Computed values

La₆RhCo₂ in P3̄1m, (101̄0) face, 12.1 Å film by rMS-RPBEl -> density of states within about 0.2 eV of the Fermi energy 1.083 states/eV per atom
BaAgSi in P6₃/mmc by DFT (r2SCAN) -> density of states within about 0.2 eV of the Fermi energy 0.760 states/eV per atom
MgCd₂S₂Se in Cm by SevenNet-0 (machine-learned potential) -> B0 49 GPa
Mg₂Ga₄SnGeN₈ in Amm2 by DFT-PBEsol (remark: doubtful) -> harmonic average of the effective mass of holes over crystal directions 1.230 m_0
Rh2Ni3 in Immm, (001) surface, 12.8 Å film by SOGGA (remark: doubtful: it includes the strain energy of another functional's geometry) -> specific surface energy 2.61 J/m^2
Rh3Pt in P63/mmc, neutral Rh-on-Pt antisite, 24-atom cell by HSE12s -> density of states within about 0.4 eV of the Fermi energy 1.488 states/eV per atom
BiIn₃Te₆ in P2₁/m by r2SCAN+D3(BJ) -> cell volume per atom 33.0 Å^3/atom
LaCuO₃ in R3̄c, Zr atom occupying a Cu lattice site, 1 in 8 by DFT-PBEsol -> density of states within about 0.4 eV of the Fermi energy 0.266 states/eV per atom
Ta₂CN in P6̄m2, (112̄0) face, 5.9 Å film by hybrid DFT (HSE06) (remark: doubtful: it includes the strain energy of another functional's geometry) -> specific surface energy 3.02 J/m^2
NbPt₂ in I4/mmm, (110) face, 9.6 Å film by DFT (r2SCAN) -> density of states within about 0.2 eV of the Fermi energy 0.558 states/eV per atom
Sn3Ge13 in Cm, neutral Ge vacancy (site 6 of 13), 48-atom cell, Ge-rich by SG4 (remark: doubtful: it includes the strain energy of another functional's geometry) -> formation energy E_f 1.78 eV
Fe3Ni5 in R3m, (11-20) surface, 4.9 Å film by DFT (r2SCAN) -> net magnetization 1.61 μB/atom
BaVO2H in P4/mmm, neutral Ba vacancy, 30-atom cell by r2SCAN+D3(BJ)-ATM -> density of states within about 0.4 eV of the Fermi energy 0.307 states/eV per atom, spin polarisation near the Fermi level 99.84 %, net magnetic moment of the simulation cell (spin only) 10 μB, largest single-site spin moment (m_max) 1.417 μB
Li₃SrNb₄O₁₂ in Im3̄, neutral Sr on the Li site, 40-atom cell, from the pure elements by r2SCAN-L (remark: doubtful: it includes the strain energy of another functional's geometry) -> formation energy E_f -0.41 eV
TiNiAl₂ in P3m1 by DFT-PBEsol -> B0 120 GPa
PbCl₂, film with its surfaces parallel to the (001) planes, about 9 Å thick, with F for the outermost Cl by rev-vdW-DF2 -> conduction band minimum below the vacuum level 2.78 eV